DFT results

TASK on r2SCAN geometries gives SiGe (F-43m) with O on 3.12% of the Si sites (7.3×10²⁰ cm⁻³) (ordered alloy, periodic array of neutral dopants, at the undoped r2SCAN lattice, site symmetry 3m, no spin-orbit coupling) (remark: not checked against measurements; another form is close in energy, and other methods may prefer it) a shift of the valence band edge on doping (aligned at the host's cores) of -0.119 eV, a spectral weight kept by the valence band edge of 82 %, a share of the valence band edge on O of 1.9 %, a shift of the conduction band edge on doping (aligned at the host's cores) of 0.098 eV, a spectral weight kept by the conduction band edge of 81 % and a share of the conduction band edge on O of 1.1 %. HSE06 on r2SCAN geometries gives rutile GeO2:Si (P42/mnm) with Si_Ge on 6.25% of Ge sites, 2.2×10²¹ cm⁻³ (neutral dopants arranged periodically, fixed undoped r2SCAN cell, without spin-orbit interaction) (remark: not checked against measurements) a shift of the valence band edge on doping (aligned at the host's cores) of 0.046 eV, a spectral weight kept by the valence band edge of 99 %, a share of the valence band edge on Si of 0.0 %, a shift of the conduction band edge on doping (aligned at the host's cores) of 0.046 eV, a spectral weight kept by the conduction band edge of 99 % and a share of the conduction band edge on Si of 1.8 %.